We ran dielectric-dependent r2SCAN hybrid on r2SCAN geometries on S on P's site at the P core of the 30° Shockley partial in GaP [F-43m] (Burgers vector 1/6⟨112⟩, line along ⟨110⟩, glide plane (111), core structure: glide set, with its core atoms paired along the line, one defect per 15.4 Å of line) (remark: the same calculation in r2SCAN missed its lab check in Si; includes the potential of a charged line, which depends on the cell) and found that its defect–dislocation binding energy at midgap E<sub>F</sub>, q = -1 at the core and q = +1 in the bulk, positive for attraction is 1.14 eV.
We ran GGA-PBEsol on the band of the Ga-O stretch of OH bonded to Ga (one mode per cell) at the reacting site before the step O-H* + O-SiH2(NEt2)* → (O)2SiH2* + HNEt2 (earlier: SiH2(NEt2)2 binds at O-H and loses NEt2 as HNEt2) on amorphous InGaZnO<sub>4</sub> surface with 6.9 OH groups per nm² (1.2 nm² supercell) (remark: not checked against measurements; one small patch, and a learned potential made the glass; rough, from few k-points) and found that its infrared band strength per cell, summed over the two in-plane axes is 190 km/mol.
We ran harmonic transition-state theory on optB88-vdW//rev-vdW-DF2 on the reaction Rh(MeCp)(chd)* → Rh(chd)* + (MeCp)* on Rh(111) precovered with 1.3 (MeCp) per nm² (1.57 nm² cell, chd: 1,3-cyclohexadiene) (remark: the same calculation in rev-vdW-DF2 missed its lab check on clean surfaces' barriers; the saddle is mainly another motion than the bond's breaking; may be too fast, as any rise to the separated fragments isn't counted) and found that its log10 of the rate constant of the forward reaction in s⁻¹ at 200 °C is 5.5, its log10 of the rate constant of the forward reaction in s⁻¹ at 300 °C is 6.5 and its log10 of the rate constant of the forward reaction in s⁻¹ at 400 °C is 7.3.
When an Ir substitutional in Si (total magnetic moment 0 μB for q = +1 and 1 μB for q = 0) is calculated with HISS (remark: from an extrapolated curve; such barriers missed their lab check, and real ones can be far lower), the E<sub>b</sub>,n (classical, CC diagram, q = +1 before capture) is 0.46 eV and the classical barrier to hole trapping by the defect in charge state 0, from configuration-coordinate curves is 0.79 eV.
When the SiH<sub>3</sub>Cl* → SiH<sub>3</sub>* + Cl* step on Si-terminated t-MoSi<sub>2</sub>(112) at a N(CH<sub>3</sub>)<sub>2</sub> precoverage of 4.0 nm⁻² (1.24 nm² surface supercell) is calculated with rev-vdW-DF2 (remark: this method missed its lab check on clean surfaces' barriers; the barrier may be too low, as DFT didn't follow the whole path), the reaction barrier measured from the adsorbed reactant is 1.47 eV and the transition-state energy relative to the gas-phase reactant is 1.16 eV.
We ran rev-vdW-DF2//r2SCAN+rVV10 on the etch step (*O)2SiCl2 + HCl(g) + H2O(g) → (*O)SiCl3 + *OH + H2O(g) (HCl breaking the Si-O back bond, with H2O as the proton's relay; once the site has reacted with 1 HCl) on amorphous SiO2 with 4.1 OH per nm² (at the Si that starts bonded to O at 1.60, O at 1.61, Cl at 2.02 and Cl at 2.04 Å, whose 1.61 Å bond breaks, 1.45 nm² cell) (remark: r2SCAN+rVV10 missed its lab check on barriers; a proton is already shared or passed in the adsorbed state; one patch of a glass that a learned potential made; one site of one small amorphous model; the surface is metastable, as it has a lower form) and found that its activation energy from the adsorbed state is 0.91 eV and its overall reaction barrier, taken as the greatest climb from any state to a later one on the energy profile including desorption is 1.04 eV.
We ran LAK on r2SCAN geometries on Si:Ti (Fd-3m, [Ti] = 7.7×10²⁰ cm⁻³, 1.56% of Si sites) (periodically repeated neutral dopants, lattice constants fixed at the undoped r2SCAN values, no SOC) (remark: not checked against measurements) and found that its ΔE<sub>VBM</sub> (doped minus undoped, host cores aligned) is -0.091 eV, its unfolded spectral weight of the valence band maximum is 91 %, its atom-projected weight of Ti at the valence band edge E<sub>V</sub> is 13 %, its CBM energy of the doped crystal relative to the pristine CBM, after alignment at the host cores is -0.157 eV, its fraction of spectral weight preserved at the conduction band edge is 53 % and its Ti share of the CB edge is 56 %.
When an O vacancy near the interface of HfO2/SiO2 on Si0.75Ge0.25(001) strained to Si (0.3 Å into the Si0.75Ge0.25 from interface 1, the upper (001) face of Si0.75Ge0.25 against SiO2, total charge 0, reaction: Si-Si + H2S → Si-SH + H-Si) is calculated with r²SCAN (remark: one path at one site in one model; an end point may not be fully relaxed; the path dips below its end; not checked against measurements), the energy difference between final and initial states, E<sub>f</sub> − E<sub>i</sub> is 1.44 eV.
We ran HSE06 on r2SCAN geometries on an O atom (bonded to 3 Ga; 3.76 Å from the defect) at an O vacancy holding one H (charge +1; as H on metal; the missing O was bonded to 3 Ga; nearest metals Ga at 1.8 Å, Ga at 2.2 Å, Ga at 2.3 Å, Ga at 3.1 Å and Ga at 3.6 Å) in amorphous Ga<sub>2</sub>O<sub>3</sub> (remark: such values missed their lab check; a learned potential made the glass) and found that its C_Q(¹⁷O) is 5.15 MHz.
When interstitial O in the subsurface of Sc-terminated ScSi(010) (axes c < a < b, the most weakly bound atom of an adsorbed layer of 5.2 O atoms/nm² (3 per cell), with the others left on the surface, most stable site 2.15 to 4.3 Å deep) is calculated with rev-vdW-DF2 (remark: this method missed its lab check on pure metals; metastable, as a structure with a displaced host atom lies lower), the energy relative to the adsorbed state O* is 0.40 eV.
When an In atom (bonded to 6 O at 2.09 to 2.58 Å) in amorphous oxide with a metal composition of In:Ga:Zn = 10:1:1 (non-defective cell, melt-quench realization 6) is calculated with r2SCAN with semicore states (remark: such values missed their lab check, which had only other elements; a learned potential made the glass), the nuclear quadrupole interaction constant C_Q(¹¹⁵In) is 301 MHz.
When SiHCl3 adsorbed on fluorinated bixbyite In2O3(111), with 3.4 bridging F per nm² (coverage 0.56 per nm², intact) is calculated with HSE06-D3//r2SCAN+rVV10 (remark: not checked against measurements; at best metastable, as a reacted form is lower in r2SCAN+rVV10), the ΔE<sub>ads</sub> (negative means binding) is -1.16 eV.
When the transition state of the gas-phase protolysis RhCl3 + HN(CH3)2 → Rh(N(CH3)2)Cl2 + HCl (triplet path) is calculated with ωB97X-D3(BJ), the Rh-Cl distance (breaking bond) is 2.68 Å, the MBO of the breaking Rh–Cl bond is 0.42, the H-N distance (breaking bond) is 1.69 Å, the MBO of the breaking H–N bond is 0.11, the length of the developing rhodium–nitrogen bond is 1.93 Å and the Mayer bond order of the developing rhodium–nitrogen bond is 0.93.
When the reaction GeH4(g) → GeH3* + H* (dissociative adsorption; GeH3 goes to the Ga atom and H to the N atom) at two bonded surface atoms (bare Ga and bare N) on clean GaN(11-20) surface (1.14 nm² surface cell) is calculated with transition-state theory on rev-vdW-DF2//r2SCAN+rVV10 (remark: r2SCAN+rVV10 missed its lab check on barriers; this method's largest rise lies between other states), the log10 of the rate constant (s⁻¹) for reaction from the adsorbed state at 700 °C is 9.6, the log10 of the rate constant (s⁻¹) for reaction from the adsorbed state at 900 °C is 10.1 and the log10 of the rate constant (s⁻¹) for reaction from the adsorbed state at 1100 °C is 10.5.
When Mn on Si's site in NbSi2 [P6222] is calculated with r²SCAN (remark: not checked against measurements), the heat of solution of manganese (references: bulk Mn and bulk Si) is 1.11 eV.
When a single Ru adatom on Cu(110) under 1.5% of biaxial compression is calculated with r2SCAN+rVV10 (remark: not checked against measurements), the adatom–surface atom exchange barrier, E<sub>ex</sub> is 0.342 eV.